Relaxed structures from a DFT study of the ligand transfer F* + AlCl(CH3)2 → CH3* + AlFCl(CH3), which hands CH3 to a top Mg atom (originally bonded to 5 F) on MgF2(110)

They can include metastable forms and reference structures, such as a clean host or a free molecule. Learned potentials proposed many of the starting structures, and made any amorphous part.

A slab (AlC2ClF96H6Mg48), relaxed in r2SCAN+rVV10 with the first 40 atoms held:
154
Lattice="13.0206 0 0 6.5103 12.1487 0 0 0 25" pbc="T T F"
F 0.002 -0.001 6
F 6.512 -0.001 6
F 6.512 3.036 6
F 13.023 3.036 6
F 6.512 6.074 6
F 13.022 6.073 6
F 6.512 9.111 6
F 13.022 9.111 6
Mg 6.51 1.518 7.135
Mg 13.02 1.518 7.135
Mg 6.51 4.555 7.135
Mg 13.02 4.555 7.135
Mg 6.51 7.592 7.135
Mg 13.02 7.592 7.135
Mg 6.51 10.629 7.135
Mg 13.02 10.629 7.135
F 2.028 1.517 7.167
F 4.482 1.518 7.162
F 8.538 1.517 7.167
F 10.992 1.518 7.162
F 4.481 4.555 7.162
F 8.538 4.554 7.167
F 10.992 4.554 7.162
F 15.048 4.555 7.167
F 4.481 7.592 7.162
F 8.538 7.591 7.167
F 10.992 7.591 7.162
F 15.048 7.592 7.167
F 8.538 10.629 7.167
F 10.992 10.629 7.162
F 15.048 10.629 7.167
F 17.503 10.629 7.162
Mg 3.255 -0.001 7.346
Mg 9.765 -0.001 7.346
Mg 3.255 3.036 7.346
Mg 9.765 3.036 7.346
Mg 3.255 6.074 7.346
Mg 9.765 6.073 7.346
Mg 9.765 9.11 7.346
Mg 16.275 9.111 7.346
F 0.001 0 8.547
F 6.51 3.037 8.549
F 13.019 3.042 8.544
F 6.511 9.111 8.549
F 13.019 9.105 8.544
F 13.021 12.147 8.547
F 6.51 6.074 8.55
F 13.02 6.074 8.554
F 9.762 0.001 9.256
F 9.771 3.037 9.26
F 3.244 3.053 9.262
F 9.772 6.073 9.259
F 16.262 6.074 9.276
F 9.771 9.11 9.26
F 16.265 9.094 9.263
F 9.762 12.146 9.256
Mg 6.509 0.005 10.529
F 1.295 1.514 10.525
Mg 3.254 1.52 10.522
F 5.211 1.518 10.521
F 7.811 1.521 10.531
Mg 9.765 1.517 10.535
F 11.719 1.511 10.515
Mg 6.507 3.038 10.532
Mg 13.017 3.028 10.51
F 5.212 4.556 10.538
F 7.812 4.553 10.528
Mg 9.763 4.554 10.53
F 11.723 4.559 10.538
Mg 6.508 6.074 10.534
Mg 13.017 6.074 10.53
F 5.212 7.591 10.538
F 7.812 7.594 10.528
Mg 9.763 7.593 10.53
F 11.723 7.588 10.539
Mg 6.507 9.109 10.532
Mg 13.017 9.12 10.51
F 7.811 10.626 10.531
Mg 9.765 10.63 10.535
F 11.719 10.636 10.516
F 14.315 10.633 10.525
Mg 16.275 10.628 10.522
F 18.232 10.63 10.521
Mg 6.509 12.142 10.528
Mg 3.254 4.567 10.577
F 14.306 4.559 10.569
F 14.306 7.588 10.569
Mg 16.275 7.58 10.577
F 3.256 0 11.804
F 3.254 3.012 11.801
F 9.783 3.041 11.814
F 9.773 6.073 11.806
F 9.784 9.105 11.814
F 16.275 9.136 11.801
F 16.276 12.147 11.804
F 3.255 6.073 11.864
F 6.503 0.004 12.512
F 6.52 3.026 12.51
F 12.971 3.008 12.484
F 6.543 6.073 12.509
F 6.52 9.121 12.51
F 12.97 9.139 12.485
F 19.525 12.144 12.512
F 12.957 6.073 12.567
Mg 3.249 0.005 13.718
Mg 3.253 3.04 13.714
Mg 9.769 3.034 13.728
Mg 9.72 6.073 13.712
Mg 9.77 9.113 13.728
Mg 16.274 9.106 13.714
Mg 16.269 12.142 13.718
F 4.49 4.525 13.838
Mg 13.016 4.505 13.83
F 14.997 4.524 13.782
F 4.49 7.622 13.837
Mg 13.017 7.642 13.829
F 14.997 7.623 13.778
F 2.017 1.522 13.896
F 4.478 1.514 13.907
Mg 6.507 1.525 13.933
F 8.54 1.515 13.898
F 10.99 1.513 13.907
Mg 13.014 1.495 13.92
F 8.54 4.54 13.894
Mg 6.495 4.552 13.925
F 11.001 4.591 13.946
Mg 3.256 6.074 13.865
Mg 6.494 7.594 13.926
F 8.54 7.607 13.895
F 11.002 7.556 13.947
Mg 6.508 10.621 13.933
F 8.54 10.631 13.897
F 10.99 10.634 13.908
F 15.037 10.625 13.895
F 17.498 10.632 13.907
Mg 13.015 10.651 13.921
F 12.991 3.048 15.02
F 12.995 9.098 15.021
F 6.515 0.004 15.067
F 6.524 3.039 15.065
F 6.529 6.073 15.05
F 6.524 9.108 15.066
F 6.514 12.142 15.067
F 13.156 6.072 15.171
Cl 16.06 6.082 16.312
Al 13.864 6.073 16.889
H 13.899 3.51 17.259
H 13.89 8.633 17.28
C 13.439 4.378 17.731
C 13.418 7.762 17.734
H 12.341 7.954 17.731
H 12.361 4.186 17.754
H 13.773 4.409 18.774
H 13.726 7.723 18.784

A slab (AlC2ClF96H6Mg48), relaxed in r2SCAN+rVV10 with the first 40 atoms held:
154
Lattice="13.0206 0 0 6.5103 12.1487 0 0 0 25" pbc="T T F"
F 0.002 -0.001 6
F 6.512 -0.001 6
F 6.512 3.036 6
F 13.023 3.036 6
F 6.512 6.074 6
F 13.022 6.073 6
F 6.512 9.111 6
F 13.022 9.111 6
Mg 6.51 1.518 7.135
Mg 13.02 1.518 7.135
Mg 6.51 4.555 7.135
Mg 13.02 4.555 7.135
Mg 6.51 7.592 7.135
Mg 13.02 7.592 7.135
Mg 6.51 10.629 7.135
Mg 13.02 10.629 7.135
F 2.028 1.517 7.167
F 4.482 1.518 7.162
F 8.538 1.517 7.167
F 10.992 1.518 7.162
F 4.481 4.555 7.162
F 8.538 4.554 7.167
F 10.992 4.554 7.162
F 15.048 4.555 7.167
F 4.481 7.592 7.162
F 8.538 7.591 7.167
F 10.992 7.591 7.162
F 15.048 7.592 7.167
F 8.538 10.629 7.167
F 10.992 10.629 7.162
F 15.048 10.629 7.167
F 17.503 10.629 7.162
Mg 3.255 -0.001 7.346
Mg 9.765 -0.001 7.346
Mg 3.255 3.036 7.346
Mg 9.765 3.036 7.346
Mg 3.255 6.074 7.346
Mg 9.765 6.073 7.346
Mg 9.765 9.11 7.346
Mg 16.275 9.111 7.346
F 6.508 0.005 8.544
F 13.017 -0.001 8.548
F 13.016 3.036 8.55
F 6.508 6.068 8.543
F 13.017 6.073 8.549
F 6.505 9.11 8.546
F 13.015 9.111 8.547
F 6.506 3.036 8.553
F 3.269 0.016 9.262
F 9.763 0 9.26
F 3.272 3.036 9.275
F 9.763 3.036 9.259
F 3.269 6.057 9.263
F 9.763 6.073 9.26
F 9.772 9.108 9.256
F 16.282 9.112 9.257
Mg 0.005 0.001 10.531
F 1.299 1.519 10.534
F 7.809 1.523 10.535
Mg 9.769 1.517 10.53
F 11.72 1.516 10.529
Mg 6.514 3.036 10.53
Mg 13.023 3.037 10.533
F 7.809 4.551 10.535
Mg 9.769 4.556 10.53
F 11.72 4.557 10.53
F 14.32 4.554 10.534
Mg 6.514 6.082 10.509
Mg 13.025 6.072 10.532
F 5.216 7.596 10.526
F 7.812 7.599 10.512
Mg 9.767 7.592 10.535
F 11.721 7.588 10.533
F 14.321 7.592 10.518
Mg 16.278 7.59 10.523
Mg 6.511 9.117 10.528
Mg 13.022 9.105 10.528
F 7.81 10.629 10.516
Mg 9.767 10.631 10.521
F 11.727 10.626 10.527
F 14.323 10.622 10.512
Mg 16.277 10.629 10.535
F 18.231 10.633 10.532
Mg 13.026 12.139 10.51
Mg 3.257 1.53 10.579
F 5.226 1.521 10.572
Mg 3.257 4.543 10.576
F 5.225 4.551 10.569
F 9.746 0.005 11.814
F 9.758 3.036 11.807
F 9.746 6.068 11.813
F 16.276 6.097 11.802
F 9.765 9.111 11.803
F 16.275 9.11 11.805
F 9.764 12.122 11.799
F 3.255 3.04 11.864
F 12.991 3.037 12.508
F 6.56 6.102 12.483
F 13.017 6.084 12.51
F 6.519 9.116 12.511
F 13.031 9.106 12.512
F 13.079 12.119 12.485
F 19.523 12.137 12.509
F 6.577 3.039 12.567
Mg 3.259 0.003 13.713
Mg 9.814 3.037 13.713
Mg 3.257 6.069 13.715
Mg 9.762 6.076 13.728
Mg 9.776 9.117 13.716
Mg 16.286 9.105 13.719
Mg 16.273 12.146 13.729
F 2.021 1.487 13.827
F 4.539 1.486 13.76
Mg 6.516 1.469 13.829
F 4.535 4.586 13.793
Mg 6.517 4.607 13.829
F 15.044 4.582 13.846
F 10.993 1.503 13.891
Mg 13.038 1.515 13.922
F 8.531 1.554 13.948
Mg 3.257 3.033 13.864
F 8.532 4.518 13.944
F 10.993 4.571 13.892
Mg 13.039 4.557 13.928
F 4.497 7.586 13.894
Mg 6.52 7.616 13.919
F 8.544 7.599 13.905
F 10.994 7.593 13.893
Mg 13.026 7.585 13.932
F 15.056 7.596 13.908
Mg 6.516 10.638 13.932
F 8.546 10.625 13.907
F 11.007 10.634 13.89
Mg 13.029 10.608 13.921
F 15.054 10.625 13.913
F 17.505 10.628 13.893
F 6.531 0.013 15.021
F 13 3.035 15.049
F 6.551 6.064 15.018
F 13.01 0.003 15.063
F 13.01 6.072 15.065
F 6.505 9.116 15.066
F 13.015 9.106 15.066
F 6.376 3.042 15.173
Cl 3.475 2.948 16.311
Al 5.668 3.054 16.89
H 5.498 5.619 17.222
H 5.833 0.499 17.289
C 6.005 4.783 17.704
H 7.07 5.034 17.725
H 7.285 1.316 17.836
C 6.196 1.408 17.769
H 5.671 4.746 18.746
H 5.822 1.418 18.798

A slab (AlC2ClF96H6Mg48), relaxed in r2SCAN+rVV10 with the first 40 atoms held:
154
Lattice="13.0206 0 0 6.5103 12.1487 0 0 0 25" pbc="T T F"
F 0.002 -0.001 6
F 6.512 -0.001 6
F 6.512 3.036 6
F 13.023 3.036 6
F 6.512 6.074 6
F 13.022 6.073 6
F 6.512 9.111 6
F 13.022 9.111 6
Mg 6.51 1.518 7.135
Mg 13.02 1.518 7.135
Mg 6.51 4.555 7.135
Mg 13.02 4.555 7.135
Mg 6.51 7.592 7.135
Mg 13.02 7.592 7.135
Mg 6.51 10.629 7.135
Mg 13.02 10.629 7.135
F 2.028 1.517 7.167
F 4.482 1.518 7.162
F 8.538 1.517 7.167
F 10.992 1.518 7.162
F 4.481 4.555 7.162
F 8.538 4.554 7.167
F 10.992 4.554 7.162
F 15.048 4.555 7.167
F 4.481 7.592 7.162
F 8.538 7.591 7.167
F 10.992 7.591 7.162
F 15.048 7.592 7.167
F 8.538 10.629 7.167
F 10.992 10.629 7.162
F 15.048 10.629 7.167
F 17.503 10.629 7.162
Mg 3.255 -0.001 7.346
Mg 9.765 -0.001 7.346
Mg 3.255 3.036 7.346
Mg 9.765 3.036 7.346
Mg 3.255 6.074 7.346
Mg 9.765 6.073 7.346
Mg 9.765 9.11 7.346
Mg 16.275 9.111 7.346
F 6.513 0 8.55
F 13.022 0.01 8.535
F 13.022 3.027 8.532
F 6.514 6.075 8.55
F 13.026 6.07 8.546
F 6.515 9.114 8.55
F 13.026 9.109 8.549
F 6.514 3.037 8.55
F 3.227 0.015 9.278
F 9.769 0.003 9.259
F 3.227 3.02 9.278
F 9.769 3.033 9.258
F 9.75 6.075 9.257
F 16.265 6.065 9.26
F 9.753 9.119 9.259
F 16.262 9.109 9.258
Mg 6.499 0 10.534
F 5.21 1.521 10.536
F 7.809 1.519 10.533
Mg 9.757 1.517 10.529
F 11.724 1.519 10.544
Mg 6.501 3.037 10.535
Mg 13.012 3.06 10.473
F 5.21 4.555 10.522
F 7.807 4.557 10.537
Mg 9.757 4.559 10.525
F 11.712 4.565 10.483
F 14.307 4.563 10.54
Mg 6.501 6.072 10.535
Mg 13.014 6.085 10.528
F 5.207 7.591 10.51
Mg 9.763 7.59 10.526
F 11.719 7.591 10.507
F 14.317 7.594 10.545
Mg 16.274 7.593 10.527
Mg 6.502 9.101 10.537
Mg 13.014 9.113 10.534
F 7.797 10.623 10.546
F 11.723 10.626 10.52
F 14.319 10.629 10.535
Mg 16.268 10.626 10.527
F 18.222 10.622 10.485
Mg 6.501 12.125 10.48
F 1.265 1.518 10.606
Mg 3.251 1.519 10.617
Mg 3.253 4.545 10.558
F 7.804 7.588 10.551
Mg 9.765 10.636 10.564
F 9.776 3.041 11.806
F 3.269 6.095 11.798
F 9.79 6.062 11.815
F 9.785 9.078 11.796
F 16.306 9.121 11.817
F 9.789 12.125 11.846
F 16.287 12.146 11.808
F 3.262 3.067 11.855
F 6.529 3.05 12.513
F 12.897 3.129 12.46
F 6.482 6.086 12.52
F 12.951 6.078 12.518
F 6.425 9.111 12.524
F 13.014 9.089 12.515
F 13.041 12.141 12.508
F 19.398 12.066 12.474
Mg 12.943 1.527 13.539
F 1.931 1.514 13.609
Mg 9.704 0.001 13.716
Mg 9.702 3.042 13.713
Mg 9.761 6.073 13.73
Mg 16.267 6.075 13.704
Mg 9.755 9.108 13.71
Mg 16.289 9.117 13.733
F 8.478 10.586 13.694
F 4.468 1.526 13.822
F 14.985 4.587 13.766
F 11 10.579 13.848
Mg 9.765 12.125 13.839
Mg 6.46 1.518 13.923
F 8.516 1.524 13.907
F 10.978 1.522 13.867
Mg 3.205 3.028 13.853
F 4.456 4.577 13.908
Mg 6.474 4.564 13.932
F 8.523 4.573 13.888
Mg 13.013 4.567 13.9
F 4.476 7.601 13.943
Mg 6.501 7.605 13.948
F 8.525 7.591 13.885
F 10.985 7.576 13.941
Mg 13.015 7.588 13.945
F 15.044 7.593 13.887
Mg 6.529 10.641 13.927
Mg 13 10.618 13.929
F 15.046 10.61 13.878
F 10.99 4.507 13.989
F 17.513 10.695 14.009
F 0.208 0.293 15.028
F 13.162 2.826 15.006
F 13.043 12.143 15.047
F 6.497 3.04 15.058
F 13.034 6.036 15.076
F 6.518 6.083 15.072
F 13.045 9.102 15.073
F 6.519 9.154 15.078
H 3.767 2.89 15.913
Al 1.241 1.62 16.159
C 2.72 3.008 16.242
H 2.43 4.061 16.158
Cl 9.333 12.046 16.229
H 2.883 2.864 17.319
H 12.385 0.813 17.721
C 13.184 1.557 17.773
H 12.715 2.523 17.982
H 0.769 1.305 18.648

A slab (CF95H3Mg48), relaxed in r2SCAN+rVV10 with the first 40 atoms held:
147
Lattice="13.0206 0 0 6.5103 12.1487 0 0 0 25" pbc="T T F"
F 0.002 -0.001 6
F 6.512 -0.001 6
F 6.512 3.036 6
F 13.023 3.036 6
F 6.512 6.074 6
F 13.022 6.073 6
F 6.512 9.111 6
F 13.022 9.111 6
Mg 6.51 1.518 7.135
Mg 13.02 1.518 7.135
Mg 6.51 4.555 7.135
Mg 13.02 4.555 7.135
Mg 6.51 7.592 7.135
Mg 13.02 7.592 7.135
Mg 6.51 10.629 7.135
Mg 13.02 10.629 7.135
F 2.028 1.517 7.167
F 4.482 1.518 7.162
F 8.538 1.517 7.167
F 10.992 1.518 7.162
F 4.481 4.555 7.162
F 8.538 4.554 7.167
F 10.992 4.554 7.162
F 15.048 4.555 7.167
F 4.481 7.592 7.162
F 8.538 7.591 7.167
F 10.992 7.591 7.162
F 15.048 7.592 7.167
F 8.538 10.629 7.167
F 10.992 10.629 7.162
F 15.048 10.629 7.167
F 17.503 10.629 7.162
Mg 3.255 -0.001 7.346
Mg 9.765 -0.001 7.346
Mg 3.255 3.036 7.346
Mg 9.765 3.036 7.346
Mg 3.255 6.074 7.346
Mg 9.765 6.073 7.346
Mg 9.765 9.11 7.346
Mg 16.275 9.111 7.346
F 13.017 0.009 8.534
F 6.515 3.032 8.542
F 6.516 6.073 8.542
F 13.009 6.059 8.525
F 6.508 9.116 8.545
F 13.021 9.121 8.545
F 13.017 12.145 8.547
F 13.01 3.033 8.554
F 3.238 0.013 9.266
F 9.804 3.034 9.261
F 3.226 3.058 9.285
F 3.239 6.041 9.28
F 9.791 6.067 9.26
F 9.764 9.125 9.258
F 16.278 9.107 9.259
F 16.299 12.142 9.262
Mg 6.51 0.006 10.53
F 5.217 1.514 10.528
F 7.825 1.504 10.496
Mg 9.768 1.508 10.526
Mg 6.515 3.032 10.518
Mg 13.026 3.029 10.512
F 5.225 4.549 10.539
F 7.826 4.549 10.5
Mg 9.769 4.556 10.532
Mg 6.515 6.068 10.52
Mg 13.022 6.114 10.459
F 5.221 7.587 10.523
F 7.822 7.595 10.497
Mg 9.767 7.601 10.527
F 11.712 7.626 10.46
F 14.311 7.62 10.491
Mg 16.277 7.579 10.541
Mg 6.511 9.092 10.53
Mg 13.019 9.129 10.533
F 7.808 10.613 10.511
Mg 9.765 10.637 10.537
F 11.719 10.642 10.537
F 14.322 10.642 10.537
Mg 16.276 10.619 10.537
F 18.232 10.612 10.509
Mg 6.509 12.114 10.477
F 1.269 1.507 10.582
Mg 3.256 1.534 10.556
F 11.734 1.509 10.567
F 11.737 4.547 10.585
F 14.283 4.556 10.589
Mg 3.259 4.555 10.69
F 9.796 0.001 11.825
F 9.781 3.025 11.804
F 9.796 6.076 11.814
F 16.246 6.16 11.849
F 9.767 9.113 11.817
F 16.275 9.116 11.81
F 9.731 12.144 11.821
F 3.233 2.953 11.864
F 12.875 6.258 12.407
F 6.514 0.002 12.517
F 6.657 2.98 12.479
F 6.663 6.114 12.48
F 6.513 9.093 12.524
F 13.009 9.132 12.528
F 6.492 12.027 12.455
F 12.898 2.98 12.642
F 4.618 4.578 13.353
F 14.873 4.561 13.362
Mg 12.989 4.734 13.556
Mg 3.236 0.064 13.733
Mg 13.021 1.334 13.698
Mg 9.722 3.019 13.704
Mg 9.762 6.09 13.728
Mg 16.269 9.037 13.72
Mg 9.764 9.138 13.733
Mg 16.273 12.107 13.74
Mg 6.515 4.549 13.836
F 4.457 1.543 13.93
Mg 6.488 1.523 13.923
F 8.564 1.481 13.93
Mg 3.288 3.196 13.916
F 11.03 4.504 13.909
F 8.571 4.562 13.907
Mg 3.256 5.923 13.886
F 4.48 7.549 13.926
Mg 6.497 7.552 13.932
F 8.547 7.611 13.926
Mg 13.013 10.647 13.938
F 15.05 10.591 13.907
F 17.502 10.593 13.923
F 8.523 10.663 13.924
F 10.976 10.668 13.911
F 11.034 1.538 13.962
F 1.939 1.575 13.962
F 10.991 7.604 13.952
Mg 13.029 7.636 13.958
F 15.029 7.55 13.954
Mg 6.503 10.552 13.952
F 12.98 0.007 15.019
F 6.518 3.062 15.016
F 6.497 6.019 15.032
F 13.013 5.982 14.955
F 6.528 0.013 15.07
F 6.524 9.063 15.095
F 12.99 9.137 15.096
C 3.228 4.442 15.791
H 3.343 5.511 16.077
H 4.085 4.004 16.32
H 2.332 4.163 16.361

A slab (AlC2ClF96H6Mg48), relaxed in r2SCAN+rVV10 with the first 40 atoms held:
154
Lattice="13.0206 0 0 6.5103 12.1487 0 0 0 25" pbc="T T F"
F 0.002 -0.001 6
F 6.512 -0.001 6
F 6.512 3.036 6
F 13.023 3.036 6
F 6.512 6.074 6
F 13.022 6.073 6
F 6.512 9.111 6
F 13.022 9.111 6
Mg 6.51 1.518 7.135
Mg 13.02 1.518 7.135
Mg 6.51 4.555 7.135
Mg 13.02 4.555 7.135
Mg 6.51 7.592 7.135
Mg 13.02 7.592 7.135
Mg 6.51 10.629 7.135
Mg 13.02 10.629 7.135
F 2.028 1.517 7.167
F 4.482 1.518 7.162
F 8.538 1.517 7.167
F 10.992 1.518 7.162
F 4.481 4.555 7.162
F 8.538 4.554 7.167
F 10.992 4.554 7.162
F 15.048 4.555 7.167
F 4.481 7.592 7.162
F 8.538 7.591 7.167
F 10.992 7.591 7.162
F 15.048 7.592 7.167
F 8.538 10.629 7.167
F 10.992 10.629 7.162
F 15.048 10.629 7.167
F 17.503 10.629 7.162
Mg 3.255 -0.001 7.346
Mg 9.765 -0.001 7.346
Mg 3.255 3.036 7.346
Mg 9.765 3.036 7.346
Mg 3.255 6.074 7.346
Mg 9.765 6.073 7.346
Mg 9.765 9.11 7.346
Mg 16.275 9.111 7.346
F 0.001 0 8.547
F 6.51 3.037 8.549
F 13.019 3.042 8.544
F 6.511 9.111 8.549
F 13.019 9.105 8.544
F 13.021 12.147 8.547
F 6.51 6.074 8.55
F 13.02 6.074 8.554
F 9.762 0.001 9.256
F 9.771 3.037 9.26
F 3.244 3.053 9.262
F 9.772 6.073 9.259
F 16.262 6.074 9.276
F 9.771 9.11 9.26
F 16.265 9.094 9.263
F 9.762 12.146 9.256
Mg 6.509 0.005 10.529
F 1.295 1.514 10.525
Mg 3.254 1.52 10.522
F 5.211 1.518 10.521
F 7.811 1.521 10.531
Mg 9.765 1.517 10.535
F 11.719 1.511 10.516
Mg 6.507 3.038 10.532
Mg 13.017 3.028 10.51
F 5.212 4.556 10.538
F 7.812 4.553 10.528
Mg 9.763 4.554 10.53
F 11.723 4.559 10.539
Mg 6.508 6.074 10.534
Mg 13.017 6.074 10.53
F 5.212 7.591 10.538
F 7.812 7.594 10.528
Mg 9.763 7.593 10.53
F 11.723 7.588 10.539
Mg 6.507 9.109 10.532
Mg 13.017 9.12 10.51
F 7.811 10.626 10.531
Mg 9.765 10.63 10.535
F 11.719 10.636 10.516
F 14.315 10.633 10.525
Mg 16.275 10.628 10.522
F 18.232 10.63 10.521
Mg 6.509 12.142 10.528
Mg 3.254 4.567 10.577
F 14.306 4.559 10.569
F 14.306 7.588 10.569
Mg 16.275 7.58 10.577
F 3.255 0 11.804
F 3.254 3.012 11.801
F 9.783 3.042 11.814
F 9.773 6.073 11.807
F 9.784 9.105 11.814
F 16.275 9.136 11.801
F 16.275 12.147 11.804
F 3.255 6.073 11.864
F 6.504 0.004 12.512
F 6.52 3.026 12.51
F 12.971 3.009 12.485
F 6.544 6.073 12.509
F 6.52 9.121 12.51
F 12.97 9.139 12.485
F 19.525 12.144 12.512
F 12.957 6.073 12.568
Mg 3.248 0.005 13.717
Mg 3.253 3.04 13.714
Mg 9.77 3.034 13.728
Mg 9.72 6.073 13.713
Mg 9.77 9.113 13.728
Mg 16.274 9.106 13.714
Mg 16.269 12.142 13.717
F 4.49 4.525 13.837
Mg 13.016 4.505 13.831
F 14.997 4.523 13.783
F 4.491 7.622 13.835
Mg 13.017 7.642 13.83
F 14.997 7.623 13.779
F 2.017 1.522 13.896
F 4.478 1.514 13.907
Mg 6.507 1.525 13.933
F 8.54 1.516 13.898
F 10.99 1.512 13.906
Mg 13.014 1.495 13.919
F 8.54 4.54 13.894
Mg 6.495 4.552 13.925
F 11.001 4.591 13.947
Mg 3.257 6.074 13.865
Mg 6.495 7.594 13.925
F 8.54 7.607 13.895
F 11.002 7.556 13.947
Mg 6.508 10.621 13.933
F 8.54 10.631 13.897
F 10.99 10.634 13.907
F 15.037 10.625 13.895
F 17.498 10.632 13.907
Mg 13.015 10.651 13.92
F 12.99 3.047 15.02
F 6.529 6.073 15.05
F 12.993 9.099 15.021
F 6.516 0.004 15.067
F 6.524 3.039 15.065
F 6.524 9.108 15.065
F 6.514 12.142 15.067
F 13.157 6.073 15.174
Cl 16.063 6.081 16.311
Al 13.868 6.075 16.891
H 13.863 3.508 17.243
H 13.872 8.64 17.262
C 13.446 4.383 17.74
C 13.43 7.765 17.738
H 12.366 4.218 17.815
H 12.35 7.94 17.775
H 13.83 4.401 18.766
H 13.776 7.737 18.777

A slab (AlC2ClF96H6Mg48), relaxed in r2SCAN+rVV10 with the first 40 atoms held:
154
Lattice="13.0206 0 0 6.5103 12.1487 0 0 0 25" pbc="T T F"
F 0.002 -0.001 6
F 6.512 -0.001 6
F 6.512 3.036 6
F 13.023 3.036 6
F 6.512 6.074 6
F 13.022 6.073 6
F 6.512 9.111 6
F 13.022 9.111 6
Mg 6.51 1.518 7.135
Mg 13.02 1.518 7.135
Mg 6.51 4.555 7.135
Mg 13.02 4.555 7.135
Mg 6.51 7.592 7.135
Mg 13.02 7.592 7.135
Mg 6.51 10.629 7.135
Mg 13.02 10.629 7.135
F 2.028 1.517 7.167
F 4.482 1.518 7.162
F 8.538 1.517 7.167
F 10.992 1.518 7.162
F 4.481 4.555 7.162
F 8.538 4.554 7.167
F 10.992 4.554 7.162
F 15.048 4.555 7.167
F 4.481 7.592 7.162
F 8.538 7.591 7.167
F 10.992 7.591 7.162
F 15.048 7.592 7.167
F 8.538 10.629 7.167
F 10.992 10.629 7.162
F 15.048 10.629 7.167
F 17.503 10.629 7.162
Mg 3.255 -0.001 7.346
Mg 9.765 -0.001 7.346
Mg 3.255 3.036 7.346
Mg 9.765 3.036 7.346
Mg 3.255 6.074 7.346
Mg 9.765 6.073 7.346
Mg 9.765 9.11 7.346
Mg 16.275 9.111 7.346
F 0.001 0 8.546
F 6.509 3.036 8.549
F 13.019 3.042 8.543
F 6.51 6.073 8.55
F 6.51 9.11 8.548
F 13.018 9.105 8.544
F 13.021 12.147 8.547
F 13.021 6.074 8.553
F 9.762 0.001 9.256
F 9.771 3.036 9.26
F 3.245 3.052 9.262
F 9.772 6.073 9.258
F 16.262 6.074 9.276
F 9.771 9.11 9.26
F 16.265 9.093 9.262
F 9.762 12.146 9.257
Mg 6.51 0.004 10.529
F 1.295 1.514 10.523
Mg 3.255 1.519 10.523
F 5.211 1.517 10.522
F 7.811 1.521 10.531
Mg 9.765 1.517 10.535
F 11.72 1.511 10.516
Mg 6.507 3.038 10.532
Mg 13.018 3.028 10.509
F 5.212 4.555 10.536
F 7.812 4.553 10.527
Mg 9.763 4.554 10.53
F 11.723 4.558 10.537
Mg 6.508 6.073 10.533
Mg 13.018 6.073 10.529
F 5.212 7.59 10.538
F 7.812 7.593 10.527
Mg 9.763 7.593 10.53
F 11.723 7.587 10.538
Mg 6.506 9.109 10.532
Mg 13.016 9.119 10.51
F 7.811 10.626 10.529
Mg 9.765 10.63 10.535
F 11.719 10.636 10.514
F 14.315 10.632 10.525
Mg 16.275 10.627 10.521
F 18.232 10.63 10.52
Mg 6.51 12.142 10.528
Mg 3.254 4.566 10.575
F 14.307 4.558 10.565
F 14.306 7.589 10.569
Mg 16.274 7.58 10.58
F 3.255 0 11.806
F 3.254 3.013 11.802
F 9.783 3.042 11.813
F 9.772 6.074 11.806
F 9.784 9.106 11.814
F 16.277 9.138 11.799
F 16.274 12.147 11.803
F 3.255 6.068 11.864
F 6.505 0.002 12.514
F 6.517 3.028 12.511
F 12.978 3.009 12.483
F 6.545 6.071 12.507
F 6.523 9.121 12.509
F 12.963 9.14 12.485
F 6.506 12.144 12.511
F 12.957 6.069 12.564
Mg 3.249 0.005 13.72
Mg 3.257 3.04 13.716
Mg 9.771 3.033 13.728
Mg 9.719 6.073 13.712
Mg 9.769 9.113 13.728
Mg 16.273 9.106 13.713
Mg 16.267 12.141 13.716
F 4.488 4.529 13.848
Mg 13.017 4.503 13.828
F 15 4.523 13.801
F 4.492 7.623 13.825
Mg 13.017 7.641 13.824
F 14.994 7.623 13.754
F 2.018 1.524 13.899
F 4.479 1.513 13.904
Mg 6.508 1.524 13.934
F 8.538 1.516 13.897
F 10.988 1.51 13.9
Mg 13.013 1.494 13.919
F 8.539 4.539 13.895
Mg 6.495 4.553 13.926
F 11 4.592 13.942
Mg 16.276 6.078 13.864
Mg 6.495 7.595 13.922
F 8.54 7.607 13.893
F 11.002 7.556 13.947
Mg 6.507 10.621 13.934
F 8.54 10.631 13.896
F 10.991 10.631 13.913
Mg 13.015 10.648 13.925
F 15.037 10.625 13.892
F 17.498 10.632 13.903
F 12.976 3.045 15.017
F 6.53 6.075 15.049
F 13.008 9.092 15.022
F 6.515 0.003 15.069
F 6.519 3.038 15.066
F 6.521 9.107 15.064
F 6.514 12.142 15.067
F 13.156 6.067 15.166
Cl 16.052 6.195 16.311
Al 13.857 6.072 16.885
H 14.041 3.508 17.197
H 13.804 8.612 17.388
H 12.219 7.904 17.598
C 13.549 4.34 17.702
C 13.288 7.719 17.741
H 12.487 4.085 17.759
H 13.921 4.37 18.732
H 13.45 7.643 18.821
